When Al on Y's site in cubic Y2O3 [Ia-3] (charge +2, spin 1, on the Y site with 6 O at a mean 2.28 Å, about C2 symmetry, nucleus: Y with 6 O at 2.21 to 2.37 Å, 2.32 Å from the atom with the most spin, mean of 2 alike) is calculated with HSE06 (remark: the isotropic part lacks core polarization), the principal ⁸⁹Y hyperfine value (smallest in size) is 2.81 MHz, the principal ⁸⁹Y hyperfine value (middle in size) is 2.95 MHz and the principal ⁸⁹Y hyperfine value (largest in size) is 3.05 MHz.